DFT results

β-Si₃N₄(0001) with a density of 6.0 nm⁻² F and 6.0 nm⁻² NH, recoil ejection of H from the surface, kick 50° from the outward normal at a random open azimuth to the H atom, which has 1 H-N bond to the surface and lies 0.45 Å below the highest atom, 1.50 nm² cell at 0 K / PBEsol on r²SCAN geometries (remark: not checked against measurements) / single-point removal energy of neutral H with no geometry optimization: 5.14 eV
Ta (P4₂/mnm), H interstitial migration, at the top of the highest barrier on the 3D diffusion pathway, 3 Ta neighboring H / r²SCAN (remark: rough, from a coarse k-mesh) / defect relaxation volume: 3.4 Å3